DFT results

We ran HSE06 on r2SCAN+rVV10 geometries on perovskite (BaTiO3)_8 containing 1 Ba-site Ca and 1 Ti-site Zr (one quasi-random cell, stress-free, space group R3m) (remark: not checked against measurements) and found that its calculated band gap is 4.0 eV.
We ran rev-vdW-DF2 on a bilayer of ZrSSe (S-Zr-Se from the bottom) on ZrSSe (Se-Zr-S from the bottom) in AcB CaB stacking (sites lettered from the bottom, anions in capitals) (remark: not checked against measurements) and found that its calculated band gap is 0.6 eV.
When indium-doped, cation-deficient ZnO, hexagonal BN-like polymorph with planarity enforced, 8.33% dopant and 4.17% compensating vacancies on cation sites (stress-free, one quasi-random Zn42In4O48 cell) is calculated with r2SCAN (remark: the same calculation in HSE06 missed its lab check), the calculated band gap (counting any defect levels) is 1.3 eV.
When Ba-doped antipolar orthorhombic Pbca Hf0.25Zr0.75O2 with 3.12% Ba on the cation sites and 1.56% charge-compensating O vacancies on the O sites (stress-free, one quasi-random Zr24Hf7BaO63 cell) is calculated with LDA (remark: not checked against measurements), the calculated band gap (counting any defect levels) is 3.8 eV.
When polar orthorhombic (Pca21) HfO2 with Gd on 12.5% of the cation sites and compensating vacancies on 3.12% of the O sites ((111) film at 0% biaxial strain, one quasi-random Hf28Gd4O62 cell, lowest unconstrained path found for polarization reversal in 32 formula units) is calculated with HSE06 on r2SCAN+rVV10 geometries (remark: 4f levels left out), the calculated band gap (at the transition state) is 5.6 eV.
When wurtzite AlN with Be on 16.7% of the cation sites and Ge on 16.7% of the cation sites (stress-free, one quasi-random Al32Be8Ge8N48 cell, lowest unconstrained path found for polarization reversal in 48 formula units) is calculated with HSE06 on r2SCAN+rVV10 geometries, the calculated band gap (at the transition state) is 4.0 eV.
When polar orthorhombic (Pca21) HfO2 with Sr on 6.25% of the cation sites and compensating vacancies on 3.12% of the O sites ((111) film at -2% biaxial strain, one quasi-random Hf30Sr2O62 cell, uniform polarization reversal with oxygen crossing the cation planes, through Pbcm) is calculated with HSE06 on r2SCAN+rVV10 geometries, the calculated band gap (at the transition state) is 5.0 eV.
We ran HSE06 on r2SCAN+rVV10 geometries on layered h-ZnO (constrained flat) with 4.17 cat.% Li and charge-compensating oxygen vacancies (2.08% of O sites) (stress-free, one quasi-random Zn46Li2O47 cell) (remark: this method missed its lab check) and found that its calculated band gap (counting any defect levels) is 2.5 eV.
When ZrO2 (polar orthorhombic, No. 29) doped with Sc and V on 6.25% and 6.25% of the cation sites respectively (stress-free, one quasi-random Zr28Sc2V2O64 cell, uniform polarization reversal with oxygen crossing the cation planes, through Pbcm) is calculated with HSE06 on r2SCAN+rVV10 geometries, the calculated band gap (at the transition state) is 3.3 eV.
When cation-anion co-doped Hf0.5Zr0.5O2 (Sc on 3.12% of metal sites, F on 1.56% of anion sites) in the antipolar orthorhombic Pbca phase (stress-free, one quasi-random Zr16Hf15ScO63F cell) is calculated with HSE06 on r2SCAN+rVV10 geometries (remark: not checked against measurements), the calculated band gap (counting any defect levels) is 5.7 eV.
When Ho-doped antipolar orthorhombic Pbca HfO2 with 12.5% Ho on the cation sites and 3.12% charge-compensating O vacancies on the O sites (stress-free, one quasi-random Hf28Ho4O62 cell) is calculated with HSE06 on r2SCAN+rVV10 geometries (remark: not checked against measurements; 4f levels left out), the calculated band gap (counting any defect levels) is 5.5 eV.
We ran r2SCAN+rVV10 on rhombohedrally stacked bilayer WSi2N4 (AbBcBbA–BcCaCcB) (under a vertical pressure of 8 GPa, sites lettered from the bottom, anions in capitals) (remark: not checked against measurements) and found that its calculated band gap is 1.8 eV.
We ran HSE06 on r2SCAN+rVV10 geometries on ZrO2 (polar orthorhombic, No. 29) doped with Sr and W on 6.25% and 6.25% of the cation sites respectively (stress-free, one quasi-random Zr28Sr2W2O64 cell, uniform polarization reversal with the polar and spacer layers swapping roles) and found that its calculated band gap (at the transition state) is 4.1 eV.
When layered hexagonal GaN co-doped with 8.33 cat% Mg and 8.33 cat% Zr, held flat (clamped to the wurtzite phase's (0001) plane at -2% biaxial strain, one quasi-random Ga40Mg4Zr4N48 cell) is calculated with HSE06 on r2SCAN+rVV10 geometries (remark: this method missed its lab check), the calculated band gap (counting any defect levels) is 3.0 eV.
We ran HSE06 on r2SCAN+rVV10 geometries on Be/Si co-doped rocksalt GaN with 25% Be and 25% Si on the cation sites (stress-free, one quasi-random Ga24Be12Si12N48 cell) (remark: this method missed its lab check) and found that its calculated band gap (counting any defect levels) is 3.3 eV.
When monoclinic ZrO2 of space group P21/c doped with V at a 3.12% cation-site fraction and N at a 1.56% anion-site fraction (stress-free, one quasi-random Zr31VO63N cell) is calculated with HSE06 (remark: not checked against measurements), the calculated band gap (counting any defect levels) is 4.0 eV.
When Li/Zr co-doped rocksalt GaN with 8.33% Li and 16.7% Zr on the cation sites (stress-free, one quasi-random Ga36Zr8Li4N48 cell) is calculated with HSE06 on r2SCAN+rVV10 geometries (remark: this method missed its lab check), the calculated band gap (counting any defect levels) is 2.7 eV.
When layered hexagonal AlN co-doped with 16.7 cat% Zn and 16.7 cat% Ge, held flat (stress-free, one quasi-random Al32Zn8Ge8N48 cell) is calculated with PBEsol (remark: the same calculation in HSE06 missed its lab check), the calculated band gap (counting any defect levels) is 1.0 eV.
We ran r2SCAN+rVV10 on the Ruddlesden-Popper form of Ba4Ti3O10 ((001) film at 0% biaxial strain, space group Fmm2) (remark: not checked against measurements) and found that its calculated band gap is 2.6 eV.
When HfO2 (orthorhombic, Pca21, polar) with 6.25% of the anions replaced by S (stress-free, Hf32O60S4 cell) is calculated with HSE06 on r2SCAN+rVV10 geometries (remark: not checked against measurements), the calculated band gap (counting any defect levels) is 4.0 eV.
When polar orthorhombic (Pca21) Hf0.5Zr0.5O2 with La on 3.12% of the cation sites and H on 1.56% of the anion sites (stress-free, one quasi-random Zr16Hf15LaO63H cell) is calculated with HSE06 (remark: not checked against measurements), the calculated band gap (counting any defect levels) is 5.7 eV.
When polar orthorhombic (Pca21) ZrO2 with Ba on 6.25% of the cation sites and compensating vacancies on 3.12% of the O sites ((111) film at 0% biaxial strain, one quasi-random Zr30Ba2O62 cell, lowest unconstrained path found for polarization reversal in 32 formula units) is calculated with HSE06 on r2SCAN+rVV10 geometries, the calculated band gap (at the transition state) is 5.2 eV.
We ran HSE06 on r2SCAN+rVV10 geometries on an α-In2Se3-type monolayer of AlInS2Se (S-Al-Se-In-S from the bottom) (relaxed from a polar start, fourfold metal below and sixfold above) (remark: not checked against measurements; another form is lower than the polar one) and found that its calculated band gap is 1.9 eV.
When wurtzite Al0.75Sc0.25N in which Ca replaces 2.08% of the cations and O replaces 2.08% of the anions (stress-free, one quasi-random Al35Sc12CaN47O cell) is calculated with HSE06 on r2SCAN+rVV10 geometries (remark: this method missed its lab check), the calculated band gap (counting any defect levels) is 4.6 eV.